DFT results

When RaPbBr4 (R-3m) is calculated with vdW-DF-cx, the formation energy is -1.5 eV per atom. When orthorhombic Cs2BeVF6 (Pmc21, No. 26) is calculated with r2SCAN+U, the formation energy is -3.2 eV per atom. We ran PBE on La2CuAu2 (P4/mbm) and found that its formation energy is -0.5 eV per atom. We ran HSE06 on BaZn2P2 (P63/mmc) and found that its computed minimum vertical gap between the valence and conduction bands is 1.06 eV.